DFT results

[r2SCAN] indium pyrosilicate in C2/m, -0.8% uniaxial strain along [010]: strain-induced change in total energy = 0.339 meV/atom, uniaxial stress (tension positive) = -1.128 GPa
[r2SCAN] BiIrTi6 in Pm-3, +1.5% biaxial strain in the (001) plane (remark: without LO-TO splitting): ω_max(Γ) = 314 cm^-1
[DD-r2SCANH] Ga2Si2O7 in C2/m: computed lowest direct bandgap = 7.528 eV
[r2SCANh] CdHgSSe3Zn2 in Cm, -1.5% biaxial strain in the (001) plane: computed VBM–CBM gap = 1.31 eV
[r2SCAN] RhPt2 in P-3m1: elastic constant C13 = 205.9 GPa, elastic constant C33 = 412.8 GPa, elastic constant C44 = 90.38 GPa, Hill-averaged Poisson ratio = 0.353, longitudinal wave velocity of the polycrystalline aggregate = 4.634 km/s, speed of sound (shear waves, polycrystal) = 2.207 km/s
[HSE06] AsPd2SiSr in I4mm, on the lattice of SrPd2SiP (remark: without LO-TO splitting): ω_max(Γ) = 359 cm^-1
[LDA (VWN)] AgCsSe in P4/nmm: computed VBM–CBM gap = 0.47 eV
[LDA] SrBi2O4 in R-3m: formation energy = -1.97 eV/atom
[EAM (force field)] Mo2TaTi in Pmmm (remark: without LO-TO splitting): ω_max(Γ) = 286 cm^-1
[HSE12s] AuCdNi2 in P4/mmm: computed VBM–CBM gap = 0.00 eV
[HSE06] GeMoSi in P3212: θ_D from the mean sound velocity = 597.3 K
[PBEsol] In3La2Zn in Cm: longitudinal wave velocity of the polycrystalline aggregate = 3.862 km/s, speed of sound (shear waves, polycrystal) = 2.263 km/s, θ_D from the mean sound velocity = 252.6 K
[r2SCAN+D4] C2CuNa in P4/mmm, +1% biaxial strain in the (110) plane: mean atomic volume = 17.1 Å³/atom
[MS2] MoNb2Ru in Fm-3m: mean atomic volume = 16.2 Å³/atom
[HSE06] Cd2P3SbSi2 in C2: computed VBM–CBM gap = 1.49 eV
[PBEsol] Mg3Se5TeZn3 in P3m1 (remark: without LO-TO splitting): ω_max(Γ) = 322 cm^-1
[DSH] CaS5Se3Zn7 in P3m1: computed VBM–CBM gap = 2.95 eV
[MACE-MPA-0 (machine-learned potential)] TiMnRhPb in F-43m: lowest zone-center optical phonon frequency (negative if imaginary) = 144.1 cm^-1
[LDA] CsI5MgRb2 in Immm (remark: doubtful): CBM effective mass = 0.40 m0
[r2SCAN+SOC] antiperovskite AuCa3N, -2.4% uniaxial strain along [001]: computed VBM–CBM gap = 0.00 eV
[PET-OMat-S (machine-learned potential)] CaTaIr2Al in I-4m2: K_0 = 135 GPa
[PBEsol] LiTe2Y in P3m1: static dielectric constant κ = 13.9
[HSE06] Pb4STe3 in C2/m: formation energy = -0.47 eV/atom
[PBEsol on HSE06 bands+SOC] BeGeN2 in I-42d: hole mobility within the (001) plane at room temperature = 127.1 cm²/(V s), mobility of holes in the c direction at room temperature = 104.2 cm²/(V s), average hole mobility in the strained plane at room temperature = 127.1 cm²/(V s), hole mobility μ_h normal to the plane of strain at room temperature = 104.2 cm²/(V s)